gas-phase reaction InH2(vinyl) → InH3 + C2H2; PBE0-D3(BJ) (remark: not checked against measurements); reaction enthalpy at 298 K 176.4 kJ/mol; ΔS of reaction at T = 298 K and p = 1 bar 119 J/(mol K)
gaseous WOCl⁻, triplet, anion of: chlorooxotungsten; B2GP-PLYP-D3(BJ)//ωB97X-D3(BJ) (remark: the singlet is spin-contaminated, so the true gap is probably about twice this; a ground state's spin is unsure); triplet-to-singlet electronic energy change 0.27 eV
dissociative ionization of gaseous SnCl<sub>3</sub>(NC<sub>4</sub>H<sub>8</sub>) to SnCl<sub>3</sub>⁺ + NC<sub>4</sub>H<sub>8</sub> + 2e⁻ by electron impact, ligand: pyrrolidino; PBE0-D3(BJ)//ωB97X-D3(BJ) (remark: not checked against measurements); 0 K thermochemical threshold energy 11.00 eV
aqueous half-reaction [MoOCl(OH)3(H2O)]⁻ + e⁻ ⇌ [MoCl(OH)5]²⁻; r²SCAN-D4/SMD//B3LYP-D4 with 12 explicit outer waters (remark: the method's mean absolute error on like measurements is 0.30 V); standard reduction potential vs. SHE -0.85 V
IrF4 adsorbed on Ir(111); optB88-vdW//rev-vdW-DF2 (remark: the same calculation in rev-vdW-DF2 missed its lab check on binding energies); free energy of adsorption with harmonic vibrational contributions at 200 °C and 10 Pa -1.43 eV; free energy of adsorption with harmonic vibrational contributions at 300 °C and 10 Pa -1.17 eV; free energy of adsorption with harmonic vibrational contributions at 400 °C and 10 Pa -0.90 eV
chain-C6 adsorbed on Al/Ir-terminated IrAl(110), chain-C6: a chain of bare carbon atoms; r²SCAN+rVV10//rev-vdW-DF2 (remark: the same calculation in rev-vdW-DF2 missed its lab check); formation energy (reference species: CH<sub>4</sub>(g), H<sub>2</sub>(g)) 12.52 eV
surface decomposition of CH<sub>2</sub>CH* to CH<sub>2</sub>C* + H* on the Si termination of TaSi<sub>2</sub>(10-12); rev-vdW-DF2; stretched C-H bond length in the TS geometry (bond breaking) 1.54 Å; transition-state imaginary-mode wavenumber with immobile slab atoms, sign dropped 1004 1/cm; Bader charge on the adsorbate in the transition state (net) -1.49 e; change in forward activation energy on including zero-point energy -0.14 eV
gas-phase reaction P(OiPr)3 + H2O → P(OH)(OiPr)2 + iPrOH; r²SCAN-D4//PBE0-D3(BJ) (remark: not checked against measurements); reaction enthalpy at 298 K 9.8 kJ/mol
monoclinic (P21/c) ZrO2 with Ti on 37.5% of the cation sites, stress-free, one quasi-random Zr20Ti12O64 cell; DFT (PBEsol); orientationally averaged static dielectric constant, clamped cell 25.9; minimum principal value of the static relative permittivity tensor at fixed strain 19.2; middle principal static relative permittivity at fixed strain 26.1; highest principal static relative permittivity at constant strain 32.3
amorphous HfO2 with 6.7 OH per nm², after replacing 0.8 OH per nm² by F, reaction OH(surface) + HF(g) → F(surface) + H2O(g), 1.20 nm² cell; RPA@PBEsol//r²SCAN+rVV10 (remark: not checked against measurements; one patch of a glass that a learned potential made); mean energy change of the reaction on going from zero to this coverage -0.72 eV
Si(100)-(2×1):H with one H per dimer atom, MoO2Br2 adsorbed, 1.18 nm² cell, gas at 10 Pa; transition-state theory on HSE06-D3(BJ)//r²SCAN+rVV10 (remark: not checked against measurements); log10(equilibrium coverage) of the molecularly adsorbed species at 250 °C, as a fraction of sites and with reactions neglected -7.0
Ge(111), with one H on each top Ge atom, reaction Ge-H* + MoO2Cl2 → Ge-MoO2Cl* + HCl (ligand exchange on a hydrogen-ended surface), 1.25 nm² cell; RPBE//r²SCAN+rVV10 (remark: not checked against measurements); E<sub>ads</sub> before reaction (negative = bound) 0.27 eV; reaction energy from separated reactants to separated products 0.82 eV; reaction energy from separated reactants to adsorbed products, before desorption 1.20 eV; E<sub>des</sub> of the gaseous product -0.38 eV
Ru(chd)(CO)3 adsorbed on Ru(0001) precovered with 7.5 CO per nm², 1.59 nm² cell, chd: 1,3-cyclohexadiene; rev-vdW-DF2; q<sub>ads</sub> (Bader) -1.00 e; adsorption-induced work function change -0.82 eV; maximum harmonic vibrational wavenumber of the adsorbate 3102 1/cm
complex of added hydrogen and a trivalent carbon center (back-bonded to three Si) near the interface in SiO<sub>2</sub>-covered 4H-SiC(11-20), 0.9 Å into the 4H-SiC from interface 1; r2SCAN meta-GGA (remark: one site in one model; shallow levels aren't counted; a lower structure may be missing); thermodynamically stable charge state over the entire 4H-SiC band gap 0.00 e
NiAl (110) surface, bare before adsorption, with 8.7 × 10¹⁴ N atoms/cm² adsorbed, 0.92 nm² cell; r²SCAN+rVV10 (remark: a rebuilt layer, which a real surface needn't reach; r2SCAN+rVV10's magnetism here may be an artefact; this coverage is unstable against its neighbours, or a lower structure was missed); average Bader charge before modification on lifted surface Al bonded to 3 added N 1.51 e; final mean Bader charge on lifted surface Al with 3 bonds to added N 2.39 e; avg. Al–Ni backbond length, pre-modification (only bonds left intact, raised surface Al with 3 added N attached) 2.482 Å; average length of the intact Al–Ni back bonds after surface modification (lifted surface Al bonded to 3 added N) 2.494 Å
CH<sub>2</sub>CHCH<sub>2</sub>O on CO-precovered Rh(111) (5.7 CO/nm²), 1.57 nm² cell; optB88-vdW//rev-vdW-DF2 (remark: the same calculation in rev-vdW-DF2 missed its lab check on clean surfaces); ΔE<sub>form</sub> with CH<sub>4</sub>, H<sub>2</sub>O and H<sub>2</sub> gases as the energy reference 2.27 eV